DFT results

orthorhombic Ba2CdSe3 [Pnma, no. 62] by r²SCAN → shear elastic modulus 21 GPa, elastic modulus 54 GPa
Dy2CuGe2O8 [Cm] by r²SCAN → shear elastic modulus 34 GPa, elastic modulus 93 GPa